1. Bi2CaO6Sc in R3: r2SCAN meta-GGA electron mass m* in the basal (ab) plane 1.2 mₑ, m_e*[001] 1.0 mₑ
2. BiH2ILa2 in P-3m1: r2SCAN meta-GGA electron mass m* in the basal (ab) plane 0.43 mₑ, m_e*[001] 0.58 mₑ
3. CuPS4 in C2/c: r²SCAN+rVV10 conduction-band effective mass along a 0.87 mₑ, electron effective mass along b 1.7 mₑ, effective electron mass along c* 6.2 mₑ
4. Cs4F7Pu in C2/m: r2SCAN meta-GGA electron effective mass along b 7.8 mₑ
5. CuF12Ra2V2 in P1: r²SCAN+U conduction-band effective mass along a 41 mₑ
6. CeYO2Se in Cm: r2SCAN meta-GGA electron effective mass along b 1.1 mₑ, m_e*[001] 2.3 mₑ, conduction-band effective mass along a 11 mₑ
7. CsMoO8V2 in P-1: r²SCAN+U effective electron mass at 8° to the a direction 0.76 mₑ, effective electron mass at 8° to the b* axis 3.9 mₑ, effective electron mass along c* 40 mₑ
8. CuNa3Se2 in R-3c: r²SCAN+rVV10 electron mass m* in the basal (ab) plane 0.47 mₑ, m_e*[001] 0.21 mₑ
9. O5PTa in Pnma: r2SCAN meta-GGA electron effective mass along b 0.36 mₑ, m_e*[001] 13 mₑ, conduction-band effective mass along a 21 mₑ
10. C12H19Cl3N2O in P1: r²SCAN+rVV10 conduction-band effective mass along a 5.0 mₑ
11. GdScCCl2 in P3m1: r²SCAN+rVV10 electron mass m* in the basal (ab) plane 0.38 mₑ, m_e*[001] 2.7 mₑ
12. Mn2O8Zn in P-3: r²SCAN+rVV10 electron mass m* in the basal (ab) plane 2.0 mₑ, m_e*[001] 2.1 mₑ
13. KMoSbO6 in Ima2: r2SCAN meta-GGA m_e*[001] 3.0 mₑ, conduction-band effective mass along a 14 mₑ, electron effective mass along b 21 mₑ
14. Ag3O4V in Pmn2_1: r2SCAN meta-GGA conduction-band effective mass along a 0.79 mₑ, electron effective mass along b 0.87 mₑ, m_e*[001] 0.89 mₑ
15. PrRbSe2 in R-3m: r²SCAN+rVV10 electron mass m* in the basal (ab) plane 0.47 mₑ, m_e*[001] 0.71 mₑ
16. ordered CsBr0.8Cl0.2 in I4/mmm: r²SCAN+rVV10 electron mass m* in the basal (ab) plane 0.39 mₑ, m_e*[001] 0.40 mₑ
17. C18H14O4 in P-1: r²SCAN+rVV10 effective electron mass at 2° to the a direction 1.6 mₑ, effective electron mass at 3° to the b* axis 15 mₑ
18. ordered Hg0.5Zn0.5Br2 in I4_1/a: r²SCAN+rVV10 electron mass m* in the basal (ab) plane 0.29 mₑ, m_e*[001] 0.37 mₑ
19. AgCuIn2S4 in I-42m: r2SCAN meta-GGA electron mass m* in the basal (ab) plane 0.10 mₑ, m_e*[001] 0.12 mₑ
20. Pd4Sb4Zr3 in I-42m: r2SCAN meta-GGA electron mass m* in the basal (ab) plane 1.0 mₑ, m_e*[001] 0.62 mₑ
21. FRaSe in C2/m: r²SCAN+rVV10 effective electron mass at 13° to the [101] direction 0.70 mₑ, electron effective mass along b 2.2 mₑ, effective electron mass at 3° to the [10−1] direction 2.3 mₑ
22. InO6Y3 in R-3: r2SCAN meta-GGA electron mass m* in the basal (ab) plane 0.46 mₑ, m_e*[001] 0.53 mₑ
23. CaEuRb2Sb2 in P-4m2: r²SCAN+rVV10 electron mass m* in the basal (ab) plane 1.1 mₑ, m_e*[001] 0.49 mₑ
24. C4H9CaCl2N3O11 in P-1: r²SCAN+rVV10 effective electron mass at 8° to the [10−1] direction 2.9 mₑ, effective electron mass at 22° to the a direction 21 mₑ